Computed values

Within PBEsol, Pd8AuSn2 (Immm) is found to have a volume of 16.2 Å³ per atom.